Computed values

1. AlF₃ + PH₃ → Al(PH₂)F₂ + HF (gas-phase protonolysis): ωB97M-V//ωB97X-D3(BJ) Eckart transmission coefficient for the highest-energy transition state at 100 °C 1, Eckart transmission coefficient for the highest-energy transition state at 200 °C 1, Eckart transmission coefficient for the highest-energy transition state at 300 °C 1, Eckart transmission coefficient for the highest-energy transition state at 400 °C 1
2. vapor-phase abstraction reaction of Pt(CH₃)₂(CO)₂ with chlorine atoms producing Pt(CH₂)(CH₃)(CO)₂ and HCl: ωB97M-V//ωB97X-D3(BJ) Eckart transmission coefficient for the highest-energy transition state at 100 °C 1, Eckart transmission coefficient for the highest-energy transition state at 200 °C 1, Eckart transmission coefficient for the highest-energy transition state at 300 °C 1, Eckart transmission coefficient for the highest-energy transition state at 400 °C 1
3. RuH₂(PF₃)₃ + N₂O → RuH₂(O)(PF₃)₃ + N₂ (O transfer, gas phase): ωB97M-V//ωB97X-D3(BJ) Eckart tunneling correction factor for the highest transition state on the singlet pathway at 100 °C 1.4, Eckart tunneling correction factor for the highest transition state on the singlet pathway at 200 °C 1.3, Eckart tunneling correction factor for the highest transition state on the singlet pathway at 300 °C 1.2, Eckart tunneling correction factor for the highest transition state on the singlet pathway at 400 °C 1.1
4. the gas-phase reaction Ru(acac)2(CO) + SiH3OH → RuH(OSiH3)(acac)2(CO), second reactant: a molecular model of a lone silanol, in its smallest model; surface modeled: silica; acac: acetylacetonate: ωB97M-V//ωB97X-D3(BJ) Eckart transmission coefficient for the highest-energy transition state at 100 °C 1, Eckart transmission coefficient for the highest-energy transition state at 200 °C 1, Eckart transmission coefficient for the highest-energy transition state at 300 °C 1, Eckart transmission coefficient for the highest-energy transition state at 400 °C 1
5. gas-phase protolysis Al(CH₃CH(CH₃)O)(CH₃)₂ + CH₃CH₂OH → Al(CH₃CH₂O)(CH₃)₂ + CH₃CH(CH₃)OH: ωB97M-V//ωB97X-D3(BJ) Eckart transmission coefficient for the highest-energy transition state at 100 °C 1, Eckart transmission coefficient for the highest-energy transition state at 200 °C 1, Eckart transmission coefficient for the highest-energy transition state at 300 °C 1, Eckart transmission coefficient for the highest-energy transition state at 400 °C 1
6. the gas-phase ligand exchange Ti(N(CH3)2)3Cp + AlH3 → TiH(N(CH3)2)3 + AlH2Cp: ωB97M-V//ωB97X-D3(BJ) Eckart transmission coefficient for the highest-energy transition state at 100 °C 1, Eckart transmission coefficient for the highest-energy transition state at 200 °C 1, Eckart transmission coefficient for the highest-energy transition state at 300 °C 1, Eckart transmission coefficient for the highest-energy transition state at 400 °C 1
7. gas-phase ligand exchange Ti(CH3)2Cp2 + Si2H6 → TiH(CH3)Cp2 + CH3SiH2SiH3: ωB97M-V//ωB97X-D3(BJ) Eckart transmission coefficient for the highest-energy transition state at 100 °C 1, Eckart transmission coefficient for the highest-energy transition state at 200 °C 1, Eckart transmission coefficient for the highest-energy transition state at 300 °C 1, Eckart transmission coefficient for the highest-energy transition state at 400 °C 1
8. the gas-phase addition Ta((CH3)3CN)(N(CH3)2)3 + BCl3 → Ta(BCl2NC(CH3)3)(N(CH3)2)3Cl: ωB97M-V//ωB97X-D3(BJ) Eckart transmission coefficient for the highest-energy transition state at 100 °C 1, Eckart transmission coefficient for the highest-energy transition state at 200 °C 1, Eckart transmission coefficient for the highest-energy transition state at 300 °C 1, Eckart transmission coefficient for the highest-energy transition state at 400 °C 1